Simulation summary

* NbV5Ga6 (space group P2/m): r2SCAN meta-GGA electrons per atom (filled shells, Nb 4d) 4.4, band centre from the Fermi level (filled shells, Nb 4d) -2.73 eV, electrons per atom (filled shells, V 3d) 3.9, band centre from the Fermi level (filled shells, V 3d) -2.04 eV, electrons per atom (filled shells, Ga 4s) 1.0, band centre from the Fermi level (filled shells, Ga 4s) -7.62 eV
* triclinic C24H28N2O6 (space group P-1, triclinic): r2SCAN+rVV10 electrons per atom (filled shells, N 2p) 4.1, band centre from the valence band top (filled shells, N 2p) -6.19 eV
* elpasolite Cs2NaLuCl6 (space group Fm-3m): r2SCAN+rVV10 electrons per atom (filled shells, Cs 5p) 6.0, band centre from the valence band top (filled shells, Cs 5p) -5.77 eV, electrons per atom (filled shells, Lu 5d) 1.8, electrons per atom (filled shells, Lu 4f) 14, band centre from the valence band top (filled shells, Lu 4f) -2.39 eV, electrons per atom (filled shells, Cl 3p) 5.6
* trigonal Cs2KNiBr6 (space group P-3m1, trigonal): r2SCAN+U+rVV10 electrons per atom (filled shells, Br 4p) 5.6, band centre from the Fermi level (filled shells, Br 4p) -1.39 eV